Computed values

## Na2BrCl (space group P4/mmm)
SCAN results
remark: doubtful: it includes the strain energy of another functional's geometry
energy of mixing from NaBr and NaCl in the Fm-3m structure: 13.25 meV/atom